First-principles data

Formula & Symmetry & Case & Functional & Exfoliation energy (HSE06, no vdW correction) [meV Å⁻²] \\
\hline
orthorhombic SiSe & No. 36 & scheme: MBD, parts: layers & HSE06 without dispersion (on r2SCAN+rVV10's structures) & -1.6 \\